rs-GaN with 4.17 cation% Sr and 4.17 cation% Si (relaxed lattice parameters and positions (zero stress), one Ga₄₄Sr₂Si₂N₄₈ SQS, no configurational averaging) was studied in DFT-r2SCAN (remark: the same calculation in HSE06 missed its lab check), where its theoretical VBM–CBM gap (counting any defect levels) equals 0.8 eV. layered hexagonal (held flat) GaN with Sr on 16.7% of the cation sites and Sn on 16.7% of the cation sites (stress-free, one quasi-random Ga32Sr8Sn8N48 cell) was studied in DFT-PBEsol (remark: the same calculation in HSE06 missed its lab check), where its theoretical VBM–CBM gap (counting any defect levels) equals 0.2 eV. wurtzite AlN in which Si replaces 2.08% of the cations and C replaces 2.08% of the anions (zero stress, one Al₄₇SiCN₄₇ SQS supercell, best unconstrained minimum-energy path found for switching 48 f.u.) was studied in HSE06 on r2SCAN+rVV10 geometries, where its theoretical VBM–CBM gap (at the transition state) equals 4.9 eV. Within HSE06 on r2SCAN+rVV10 geometries, monoclinic (P21/c) Hf0.5Zr0.5O2 with Tb on 6.25% of the cation sites and compensating vacancies on 1.56% of the O sites (stress-free, one quasi-random Hf15Zr15Tb2O63 cell) (remark: not checked against measurements; 4f levels left out) is found to have a theoretical VBM–CBM gap (counting any defect levels) of 5.3 eV.